{"compound": "SiHN(C(CH₃)(NCH₃))(CH₃) on Co(0001)", "method": "rev-vdW-DF2", "shortest bond from adsorbate N to surface Co [Å]": 2.00, "shortest bond from adsorbate Si to surface Co [Å]": 2.20, "longest C-N bond length within the adsorbate [Å]": 1.48, "C-C bond length within the adsorbate [Å]": 1.50, "N-Si bond length within the adsorbate [Å]": 1.93, "Si-H bond length within the adsorbate [Å]": 1.51}